First-principles data

MoTa₂BaO₆(0001) [P6̄2m, No. 189] by DFT (r2SCAN) => surface energy 1.0 J/m²
Ni₂Cu₁₄Te₁₅(001) [Pm, No. 6] by PET-MAD, on structures that it relaxed and DFT didn't (remark: on the first side of (001), next to Cu and Ni) => energy of H2's fragments side by side by a learned potential, which relaxed the structures -0.66 eV
Bi₃Sr₇KTe₃ [R3, No. 146], neutral Te monovacancy by r2SCAN+rVV10 => change of the net moment by a vacancy 0.00 μB
Nb4Fe5Al3 [R-3m] by DFT (r2SCAN) => net magnetic moment 0.0 μB per atom
SnNaN [P4/nmm, No. 129] by DFT (r2SCAN) => formation energy 0.3 eV per atom
Ga₅Ni₄Co₃ [P3̄m1, No. 164] by DFT (r2SCAN) => formation energy -0.3 eV per atom
ZnAg₄Cu₁₈Pt₈Ca [P4/mmm, No. 123] by DFT (r2SCAN) => volume 14 Å³ per atom
Mo₂BC [Cmcm, No. 63] by DFT-PBEsol => density 8.76 g/cm³, energy above competing phases 52 meV/atom, states at Fermi level 0.36 per eV per atom [expt.: density = 8.74 g/cm³ (from unit cell)]
NbCoO₄ [P2/c, No. 13], neutral O monovacancy by DFT (r2SCAN) => change of the net moment by a vacancy 0.00 μB
Fe2Ni3Al [Cmcm] by DFT (r2SCAN) => volume 11 Å³ per atom
Th₃As₃Te(022̄1) [R3c, No. 161] by DFT (r2SCAN) (remark: on the As side of (02−21), with the saddle 0.21 eV below the gas) => barrier to splitting gaseous NH3 in r2SCAN 0.00 eV
Mg16ThSi7O32 [I-42m] by r2SCAN0 => theoretical band gap 7.8 eV